Simulation summary

We ran r²SCAN+rVV10 on the Mg(OH)₂/In2Se3-oct vdW heterojunction (remark: unreliable, as it has next to no gap) and found that its binding energy is 13.2 meV/Å², its spacing is 2.60 Å and its interface dipole is -1.25 eV.